DFT results

CdNbPd<sub>2</sub> intermetallic in P4/mmm, #123; BEEF-vdW; bulk elastic modulus: 131 GPa
half-Heusler MgPtSn; PBEsol+SOC; bulk elastic modulus: 102 GPa